Simulation summary

| Formula | Space group | Case | Functional | Result |
|---|---|---|---|---|
| ordered AlP0.5As0.5 | R3m | (0001) plane strained biaxially by +2.25%, remaining dimensions unchanged | TASK | calculated Eg^dir 3.274 eV |
| PdHf2N | R3m | - | DFT-r2SCAN | resistivity–mean free path product in the basal plane 12.56 10⁻¹⁶ Ω m²; bulk resistivity × MFP, c direction 42.64 10⁻¹⁶ Ω m² |